Ni₃Au₂Cd₃ (space group Pmmm, no. 47), +0.8% (001) biaxial strain; PBE; wavenumber of the lowest-lying optical phonon at the Brillouin zone centre (negative if imaginary): 55.85 cm-1
SiSn (space group Pmma), -0.8% biaxial strain in the (001) plane; PBEsol (remark: doubtful); wavenumber of the lowest-lying optical phonon at the Brillouin zone centre (negative if imaginary): 39.24 cm-1
InSbPAs (space group Pmm2, no. 25); PET-OMat-S (machine-learned potential); wavenumber of the lowest-lying optical phonon at the Brillouin zone centre (negative if imaginary): 54.47 cm-1
SrCaHf₂O₆ (space group I-42m, no. 121); MACE-MPA-0 (machine-learned potential); wavenumber of the lowest-lying optical phonon at the Brillouin zone centre (negative if imaginary): -127.3 cm-1
chalcopyrite AgGaSe₂; PBE; wavenumber of the lowest-lying optical phonon at the Brillouin zone centre (negative if imaginary): 26.57 cm-1
C15 MgZn₂; PBE; wavenumber of the lowest-lying optical phonon at the Brillouin zone centre (negative if imaginary): 70.11 cm-1
HfZrO4 (space group P-4m2), at 12 GPa; AM05; wavenumber of the lowest-lying optical phonon at the Brillouin zone centre (negative if imaginary): 132.6 cm-1
wurtzite AlAs (space group P6₃mc, no. 186), +3.6% (10-10) biaxial strain; PBE; wavenumber of the lowest-lying optical phonon at the Brillouin zone centre (negative if imaginary): 75.01 cm-1
Pd6SnGeSi (space group P-6); MACE-MPA-0 (machine-learned potential); wavenumber of the lowest-lying optical phonon at the Brillouin zone centre (negative if imaginary): 46.21 cm-1
Nb₂RuCo₃ (space group P6₃/mmc, no. 194); PET-OMat-S (machine-learned potential); wavenumber of the lowest-lying optical phonon at the Brillouin zone centre (negative if imaginary): 55.04 cm-1
Ga₅AlN₆ (space group Cm, no. 8); GFN1-xTB (tight binding); wavenumber of the lowest-lying optical phonon at the Brillouin zone centre (negative if imaginary): 96.74 cm-1
LiH (space group P6₃/mmc, no. 194); MACE-MPA-0 (machine-learned potential); wavenumber of the lowest-lying optical phonon at the Brillouin zone centre (negative if imaginary): 306.9 cm-1